Simulation summary

Compound & Symmetry & Method & Atomic volume [Å^3/atom] \\
\hline
orthorhombic ordered GaAs$_{0.75}$P$_{0.25}$ & Pmm2 & r2SCAN & 22.1 \\